At the ωB97M-V//r²SCAN+rVV10 level, the reaction Al* + 3 HCl(g) + 2 NH3(g) → Al vacancy holding 3 H + AlCl3(NH3)2(g) at a top Al atom (originally bonded to 3 O) on bare α-Al2O3(0001) (1.37 nm² cell) (remark: not checked against measurements) shows an overall reaction energy per atom removed of -3.87 eV.
According to ωB97M-V//r²SCAN+rVV10, the etch reaction HfF4(s) + 3 HNMe2(g) → HfF(NMe2)3(g) + 3 HF(g) of HfF4 in its bulk form in C2/c (remark: only r2SCAN+rVV10 has a lab check's verdict) has an overall reaction energy per atom removed of 6.20 eV.
According to r²SCAN+rVV10, the etch reaction CaF2(s) + 2 Hacac(g) → Ca(acac)2(g) + 2 HF(g) of CaF2 in its bulk form in Fm-3m has an overall reaction energy per atom removed of 3.45 eV.
At the r²SCAN+rVV10 level, the etch reaction ZnO(s) + 2 iPrOH(g) → Zn(OiPr)2(g) + H2O(g) of ZnO in its bulk form in P63mc shows an overall reaction energy per atom removed of 2.04 eV.